Calculated properties

At the r2SCAN level, NiAuAg6In4 (Cm, No. 8) (-2% biaxial strain in the (010) plane) shows a DOS near EF (about ±0.4 eV) of 0.334 states/eV per atom, an energy difference ΔE with respect to the unstrained lattice of 6.580 meV atom⁻¹ and an average in-plane stress (tensile positive) of -3.082 GPa.
At the r2SCAN level, Zr5TiN6 (Pmmm, No. 47) (-3% biaxial strain in the (001) plane, other dimensions held) shows a DOS near EF (about ±0.4 eV) of 0.320 states/eV per atom, an energy difference ΔE with respect to the unstrained lattice of 45.70 meV atom⁻¹ and an average in-plane stress (tensile positive) of -22.18 GPa.
According to PBEsol, NbTi3O8 (Immm) (remark: doubtful) has a DOS near EF (about ±0.4 eV) of 0.356 states/eV per atom.
At the LDA level, TaW3S6Te2 (P-6m2, No. 187) shows a DOS near EF (about ±0.4 eV) of 0.213 states/eV per atom.
At the PBE level, HfZr3Ru2N6 (P-3m1) shows a DOS near EF (about ±0.4 eV) of 0.444 states/eV per atom.
At the PBE level, Fe5ZnO8 (F-43m, No. 216) (-2.4% uniaxial strain along [110]) (remark: doubtful) shows a DOS near EF (about ±0.4 eV) of 0.520 states/eV per atom.
According to PBE, HfTaAlC (P-3m1, No. 164) (P-3m1 order with 0% unlike pairs) has a DOS near EF (about ±0.4 eV) of 0.329 states/eV per atom.
At the PBEsol level, CaMg (R-3m) (R-3m order) shows a DOS near EF (about ±0.4 eV) of 0.949 states/eV per atom.
According to PBE+D3(BJ), HfMoSe4 (P-3m1, No. 164) has a DOS near EF (about ±0.4 eV) of 0.191 states/eV per atom.
According to PBEsol+D3(BJ), NaGe5 (P-421m) has a DOS near EF (about ±0.4 eV) of 0.201 states/eV per atom.
According to PBEsol, ordered Hf0.25Zr0.75Se2 (R-3m, No. 166) has a DOS near EF (about ±0.4 eV) of 0.382 states/eV per atom.
At the r2SCAN level, HfZrC2 (Cm) shows a DOS near EF (about ±0.4 eV) of 0.128 states/eV per atom.